HSE06 run on AgZn2(PO4)2 (space group I4cm, No. 108) finished: calculated smallest direct gap = 2.29 eV
r2SCAN+rVV10 run on Cu2TaO4 (space group Cc) finished: formation energy = -1.83 eV/atom
r2SCAN+rVV10 run on Sc3InSe6 (space group P2/c, No. 13) finished: magnetization M = 0.00 μB per atom
r2SCAN+rVV10 run on Ru2Ag3As5 (space group P-1, No. 2) finished: atomic volume = 17.5 Å^3/atom
r2SCAN+U run on PbLa3W4O14 (space group C2/m, No. 12) finished: formation energy = -2.64 eV/atom
r2SCAN run on Al2MoO5 (space group P-1, No. 2) finished: atomic volume = 10.3 Å^3/atom
r2SCAN run on FePd (space group P21/m, No. 11) finished: incompressibility = 171 GPa
r2SCAN+rVV10 run on Ge3As2Se3 (space group Cm, No. 8) finished: formation energy = -0.12 eV/atom
r2SCAN run on Tl2RaGeTe4 (space group P-421c, No. 114) finished: density = 6.87 g/cm3, E_compound − E_competing phases = 4 meV/atom, E_coh = 3.02 eV/atom
DD-RSH-CAM with spin-orbit coupling run on InVO4 (space group Cmmm, No. 65) finished: calculated DD-RSH-CAM direct–fundamental gap difference E_g,dir − E_g = 0.00 eV
r2SCAN run on CrAu5 (space group P-3m1) finished: density = 16.64 g/cm3, E_coh = 3.47 eV/atom, N(E_F) = 0.272 per eV per atom
r2SCAN+U run on AcNiO3 (space group Pm-3m, No. 221) finished: atomic volume = 11.9 Å^3/atom
r2SCAN+U run on MnFeSc2O6 (space group Pmn21, No. 31) (remark: the magnetic order is undecided) finished: magnetization M = 0.03 μB per atom
r2SCAN+rVV10 run on ZnSc2TeO6 (space group Pnma), no spin finished: atomic volume = 12.8 Å^3/atom
r2SCAN run on WNiRu (space group P21/m, No. 11) (remark: the magnetic order is undecided) finished: magnetization M = 0.09 μB per atom
r2SCAN run on MoCrAl2Ge2 (space group P3112, No. 151) finished: atomic volume = 14.6 Å^3/atom